DFT results

Calculations on Sb impurity in strained Si(001) under H (ε = −4%, Δμ_H = −0.28 eV) with LDA yield a surface energy of 0.555 J/m², a clearing potential of -1.00 eV and a distance to a phase boundary of 0.11 eV.